Computed values

At the G₀W₀@r2SCAN+U level, brunogeierite (Fe₂GeO₄) (start: r²SCAN+U) shows a G0W0 band gap starting from r2SCAN+U of 1.97 eV, a minimum direct quasiparticle gap within a single spin channel (G_0W_0, r²SCAN+U starting point) of 2.00 eV, a conduction band edge spin splitting (G0W0 on r2SCAN+U) of 0.00 eV and a spin splitting ΔE_VBM (G₀W₀/r²SCAN+U) of 0.00 eV. Measurements on it find an optical gap of 2.3 eV (spinel, single crystal, approximate, optical absorption edge).